Calculated properties

Task: estimate the PBEsol on HSE06 geometries result for Nb on Ga's site in wurtzite GaN (P63mc) (charge +1, spin 1/2, about C1 symmetry, nucleus: Ga with 4 N at 1.93 to 1.98 Å, 3.16 Å from the atom with the most spin).
Answer: C<sub>Q</sub>(⁶⁹Ga) 15.4 MHz and atomic spin population (Voronoi partitioning) 0.009 electrons

Q: What does DFT-HSE06 give for substitutional sulfur on the oxygen site in β-gallium oxide (charge +3, spin 1/2, on the O site with 3 Ga at a mean 1.91 Å, about C1 symmetry, nucleus: Ga with 5 O at 1.89 to 2.03 Å and 1 S at 2.51 Å, 2.51 Å from the atom with the most spin) (remark: this charge is never the stable one; the sign means little, as η is near 1)?
A: The C<sub>Q</sub>(⁶⁹Ga) is -10.7 MHz and the η<sub>EFG</sub> is 0.94.